First-principles data

Crystal & Case & Functional & Remark & Result \\
\hline
*CHCCHO → *CHCCH + *O over Cu(111) & - & r2SCAN+rVV10//rev-vdW-DF2 & not checked against measurements & Δ$_{r}$E for separately adsorbed species 0.51 eV \\
the reaction P2* → 2 P* on Ni/Si-terminated NiSi(111) & - & rev-vdW-DF2 & not checked against measurements & Δ$_{r}$E for separately adsorbed species -0.66 eV \\
amorphous SiO$_{2}$ surface with an OH density of 4.1 nm⁻² & reaction [CHO2]* + Mo(CO)6 → [CHO2]Mo(CO)5* + CO at a full inhibitor layer of HCOOH (bound by HCOOH + OH* → CHO2* + H2O; 4.1 per nm²), slab cell with a surface area of 1.45 nm² & rev-vdW-DF2//r2SCAN+rVV10 & not checked against measurements; one patch of a glass that a learned potential made; the slab has a lower form & reaction energy to the adsorbed products, relative to the separated reactants 0.45 eV; reaction energy from the separated reactants to the separated products 0.62 eV \\
reaction RuCl* → Ru* + Cl* on Al-terminated RuAl(100) precovered with 5.6 CH3 per nm² & lateral cell area: 1.07 nm² & RPBE//rev-vdW-DF2 & this method puts whole depositions too far uphill & Δ$_{r}$E for separately adsorbed species -0.26 eV \\
clean Ru(0001) & reaction Hf(NMe2)4 → C8H23HfN4* + H* (by C-H scission; Hf(NMe2)4 = tetrakis(dimethylamido)hafnium) at a full inhibitor layer of isopropanol (bound by iPrOH → C3H7O* + ½ H2; 3.8 per nm²), slab cell with a surface area of 1.57 nm² & rev-vdW-DF2//r2SCAN+rVV10 & not checked against measurements; the inhibitors move aside, over an unknown barrier & reaction energy to the adsorbed products, relative to the separated reactants 0.15 eV \\
*NHN → *N$_{2}$ + *H over Rh(211) & - & optB88-vdW//rev-vdW-DF2 & not checked against measurements & Δ$_{r}$E for separately adsorbed species -0.70 eV \\
4H-SiC(000$\bar{1}$) with single-bilayer steps and hydrogen passivation everywhere but the reaction site & reaction SiH2(g) → SiH2* (addition to dangling bonds; the Si atom bridges the two sites) at two neighbouring atoms of a step's edge (bare Si and bare Si), lateral cell area of 2.62 nm² & ωB97M-V//r2SCAN+rVV10 & not checked against measurements; a structure isn't fully relaxed; its electronic state is in doubt & reaction energy with the separated reactants as the zero of energy, to the product -4.33 eV \\
H loss from CH$_{3}$CHCH* to give CH$_{3}$CCH* and H* on the N-terminated (10$\bar{1}$1) facet of epsilon-TaN & - & optB88-vdW//rev-vdW-DF2 & not checked against measurements & Δ$_{r}$E for separately adsorbed species -0.88 eV \\
*CH$_{3}$C(C)O → *CH$_{2}$C(C)O + *H over Mo(110) & - & rev-vdW-DF2 & not checked against measurements & Δ$_{r}$E for separately adsorbed species -0.24 eV \\
the reaction AlCpCl* → AlCl* + (Cp)* on Al-terminated γ-TiAl(110) & - & RPBE//rev-vdW-DF2 & this method puts whole depositions too far uphill & Δ$_{r}$E for separately adsorbed species 0.15 eV \\
the reaction AlH(CH3)2* + RhCl3* → AlH(CH3)2Cl* + RhCl2* on Al/Rh-terminated RhAl(110) & - & optB88-vdW//rev-vdW-DF2 & this method puts whole depositions too far uphill; a bond is so stretched that an adsorbate may be little more than its pieces & Δ$_{r}$E for separately adsorbed species -0.93 eV \\
fluorinated ($\bar{1}$11) facet of m-ZrO$_{2}$ carrying 18.0 F per square nanometre & etch step *ZrF5 + *O + HF(g) + H2O(g) → *ZrF5-F + *O-H + H2O(g) (HF splitting its H-F bond over ZrF5 and O, with H2O as the proton's relay), A = 1.33 nm² per surface cell & HSE06-D3(BJ)//r2SCAN+rVV10 & not checked against measurements; other bonds change too; the product isn't quite the equation's; the surface is metastable, as it has a lower form & reaction energy from the separated reactants to the separated products 0.22 eV \\
H-covered Si(001)-2×1 & reaction SiH2(g) + H* → SiH3* (insertion in a surface bond) at a surface Ge atom next to Ge, 2.36 nm² cell & ωB97M-V//r2SCAN+rVV10 & not checked against measurements; a structure isn't fully relaxed & reaction energy with the separated reactants as the zero of energy, to the product -2.82 eV \\
otherwise adsorbate-free Si(001)-(2×1) & reaction AsH2* → AsH* + H* (decomposition of an adsorbed fragment; the group's H moves to a surface Si atom that is two bonds from its site, and its As atom bonds to a surface Si atom that is two bonds from its site) at the two atoms of one dimer (Si-AsH2 and Si-H), lateral cell area of 2.36 nm² & HSE06-D3(BJ)//r2SCAN+rVV10 & not checked against measurements; a bare dimer is flat rather than buckled in some state & reaction energy for forming the product at the most favourable site found -0.82 eV \\
the reaction AlH(CH3)2* + ScCl3* → AlH(CH3)2Cl* + ScCl2* on Al/Sc-terminated Al3Sc(111) & - & r2SCAN+rVV10//rev-vdW-DF2 & this method puts whole depositions too far uphill & Δ$_{r}$E for separately adsorbed species 0.80 eV \\
the reaction Mo(N(CH3)2)3(NH3)* → Mo(N(CH3)2)3* + NH3* on Mo/N-terminated β-Mo2N(001) & - & r2SCAN+rVV10//rev-vdW-DF2 & this method puts whole depositions too far uphill; the program warned about an electronic state & Δ$_{r}$E for separately adsorbed species -0.99 eV \\
clean W(110) & reaction Si(nPr)Cl3 → SiC3H7* + Cl* + Cl* + Cl* (Si(nPr)Cl3 = trichloro(propyl)silane), slab cell with a surface area of 1.13 nm² & RPBE//r2SCAN+rVV10 & not checked against measurements & reaction energy to the adsorbed products relative to the separated reactants (annealed surface) -3.16 eV \\
reaction CH$_{3}$N(CH$_{2}$)CHC(CH$_{2}$)O* → CH$_{3}$NCHC(CH$_{2}$)O* + CH$_{2}$* on Ni-terminated δ-Ni$_{2}$Si(100) (axes b < a < c) & - & optB88-vdW//rev-vdW-DF2 & not checked against measurements & Δ$_{r}$E for separately adsorbed species -0.09 eV \\
organosilica glass (SiCOH) with equimolar CH3 and Si (model composition Si$_{22}$C$_{22}$O$_{33}$H$_{66}$) & reaction Si-CH3 + NH3 → Si-NH2 + CH4 of one molecule with one Si-CH3 bond, for one 1.84 Å Si–C bond selected for low product energy, attacked Si coordinated by 3 O and 1 C, leaving C by 3 H and 1 Si, at 110°, 112° and 112° to the breaking bond & r2SCAN on r2SCAN+rVV10 geometries & the same calculation in r2SCAN+rVV10 missed its lab check on reaction energies; the glass is a bond-switching model & energy of reaction (referenced to the free gas and pristine glass, with the byproduct desorbed to the gas phase, negative when favorable) -0.84 eV \\
BPSG with an atomic ratio B:P:Si = 3:2:14 (modeled as Si$_{28}$B$_{6}$P$_{4}$O$_{75}$) & reaction B-O + H2 → B-H + H-O of one molecule with one B-O bond, at one 1.35 Å bond of the attacked BO3 unit, selected for low transition-state energy, the leaving O bridging 1 B and 1 Si at an angle of 134° & r2SCAN on r2SCAN+rVV10 geometries & the same calculation in r2SCAN+rVV10 missed its lab check on reaction energies; the glass is a bond-switching model; the attacked bond doesn't fully break & reaction energy relative to the gas-phase molecule and the pristine glass (negative = exothermic) 0.68 eV \\
clean TiN(100) & reaction GaCl3 → GaCl2* + Cl*, slab cell with a surface area of 1.16 nm² & RPBE//r2SCAN+rVV10 & not checked against measurements; other bonds change too & reaction energy to the adsorbed products, relative to the separated reactants -1.98 eV \\
elementary step CCHC(CHC)CHC* + * → CCHCCHC* + CHC* on Ni(111) & - & RPBE//rev-vdW-DF2 & not checked against measurements & Δ$_{r}$E for separately adsorbed species 0.24 eV \\
the reaction Cu(CF3C(O)CC(CF3)O)* → Cu* + CF3C(O)CC(CF3)O* on Al-terminated θ-CuAl2(001) & - & RPBE//rev-vdW-DF2 & this method puts whole depositions too far uphill; the surface itself rearranges & Δ$_{r}$E for separately adsorbed species -0.19 eV \\
amorphous Si3N4 with 4.3 NH2 and 4.3 NH per nm² & reaction N-H* + Ru(PhEt)(Et-chd) → N-Ru(Et-chd)(PhEt·H)* (Ru(PhEt)(Et-chd) = (1-ethyl-1,4-cyclohexadiene)(ethylbenzene)ruthenium) at a full inhibitor layer of butanal (bound by butanal → C4H8O*; 0.9 per nm²), 1.16 nm² cell & optB88-vdW//r2SCAN+rVV10 & not checked against measurements; its edge-sharing tetrahedra may be unusually reactive; one patch of a glass that a learned potential made; the slab has a lower form & reaction energy to the adsorbed products, relative to the separated reactants -0.05 eV \\
amorphous Al$_{2}$O$_{3}$ surface with an OH density of 7.2 nm⁻² & reaction [C5H7O2]* + Mo(cht)(CO)3 → [C5H7O2]Mo(cht)(CO)2* + CO (Mo(cht)(CO)3 = tricarbonyl(cycloheptatriene)molybdenum) at a full inhibitor layer of acetylacetone (enol) (bound by Hacac + OH* → C5H7O2* + H2O; 3.6 per nm²), less one molecule per cell,, slab cell with a surface area of 1.11 nm² & optB88-vdW//r2SCAN+rVV10 & not checked against measurements; one patch of a glass that a learned potential made; the slab has a lower form & reaction energy to the adsorbed products, relative to the separated reactants 0.24 eV; reaction energy from the separated reactants to the separated products 0.63 eV \\
dissociation of adsorbed OH into adsorbed H and O on Si-terminated tetragonal WSi$_{2}$(112) & - & r2SCAN+rVV10//rev-vdW-DF2 & not checked against measurements; the surface itself rearranges & Δ$_{r}$E for separately adsorbed species -0.21 eV \\
*SiF$_{4}$ → *SiF$_{3}$ + *F over Ir(111) & - & r2SCAN+rVV10//rev-vdW-DF2 & not checked against measurements & Δ$_{r}$E for separately adsorbed species 0.39 eV \\
reaction MoF* + H* → Mo* + HF* on Si-terminated hexagonal MoSi2(10-11) & - & rev-vdW-DF2 & this method puts whole depositions too far uphill & Δ$_{r}$E for separately adsorbed species 2.06 eV \\
reaction Al(C2H5)(EtCp)* → Al(C2H5)* + (EtCp)* on Al/Co-terminated CoAl(110) & - & rev-vdW-DF2 & this method puts whole depositions too far uphill; the program warned about an electronic state & Δ$_{r}$E for separately adsorbed species 0.10 eV \\
cyclo[CH(SiCl)CHCHCHCH]* -> cyclo[CH(Si)CHCHCHCH]* + Cl* on Si-terminated CoSi$_{2}$(111) & - & optB88-vdW//rev-vdW-DF2 & not checked against measurements & Δ$_{r}$E for separately adsorbed species 0.17 eV \\
formation of surface-bound ethylcyclopentadienyl and SiCl$_{2}$ from adsorbed cyclo[C(CH$_{2}$CH$_{3}$)(SiCl$_{2}$)CHCHCHCH] on the Si termination of NiSi$_{2}$(111) & - & optB88-vdW//rev-vdW-DF2 & not checked against measurements & Δ$_{r}$E for separately adsorbed species 0.08 eV \\
the reaction SiCl3CH3* → SiCl2CH3* + Cl* on Si-terminated HfSi(210) (axes b < c < a) & - & RPBE//rev-vdW-DF2 & not checked against measurements & Δ$_{r}$E for separately adsorbed species -1.46 eV \\